{"compound": "amorphous Hf0.51Zr0.28Al0.11Si0.1O1.94", "method": "r²SCAN+rVV10", "remark": "a learned potential made the glass", "density (d) [g/cc]": 7.018, "Young's modulus [GPa]": 135, "mean coordination of the cations": 5.95, "mean bond length ⟨d⟩ [Å]": 2.052, "E_form [eV atom⁻¹]": -3.56}